Computed values

Formula & Symmetry & System & lab value & Method & Valence band maximum below the vacuum level [eV] \\
\hline
titania (10-11) surface & P6$_{2}$22, no. 180 & 3.9 Å thick layer & TiO2 (anatase, I41/amd): ionisation energy 7.3 eV (valence band maximum relative to vacuum) & LAK & 7.85 \\
Li$_{2}$CdZnP$_{2}$ (11-20) surface & R3m, no. 160 & 8.4 Å thick layer & - & WC & 4.09 \\